{"formula": "AlIn2As3", "sg": "C2221, no. 20", "case": "fixed In2AlP3 cell", "xc": "HSE06", "computed min. direct gap [eV]": 1.839}
{"formula": "PbSn2Si", "sg": "P3m1, no. 156", "case": "under 3 GPa pressure", "xc": "PET-MAD-S 1.6 (machine-learned potential)", "remark": "without LO-TO splitting", "ω_max(Γ) [cm^-1]": 451}